Computed values

Task: estimate the the study of a defect (r2SCAN, against HSE06's band edges, with one trapped carrier's self-interaction removed) result for cesium replacing barium (Cs(Ba)) in BaO in P63/mmc.
Answer: defect's formation energy in mid-gap, under the growth that favours it -0.04 eV

Q: What does r2SCAN+rVV10 give for Zn3BeTe4 in P3m1?
A: The formation energy is -0.49 eV/atom.

Task: estimate the r²SCAN result for a neutral carbon vacancy defect (Vac(C)) in TaNbC in P-3m1 (in the carbon-rich limit).
Answer: formation energy 3.36 eV

Q: What does r2SCAN+rVV10 give for the (0 0 1) K3As2 surface in P21?
A: The surface energy is 0.17 J/m2.

Task: estimate the r²SCAN result for Zr2Nb3Si4 in P21/c.
Answer: shear modulus 117 GPa and Young's modulus 289 GPa

Q: What does HSE06 give for PmBO3 in Pnma (remark: 4f levels left out)?
A: The theoretical band gap is 6.44 eV.

Q: What does r²SCAN give for a hydrogen interstitial (H(i)) in Ta3Ru in P4/nmm?
A: The binding energy of one added H atom is 0.03 eV, the volume that one added H atom takes up is 3.7 Å³ and the change of the cell's net moment with one H atom added is 0.00 μB.

Task: estimate the r²SCAN result for PdPt4 in R-3m.
Answer: shear modulus 61 GPa and Young's modulus 169 GPa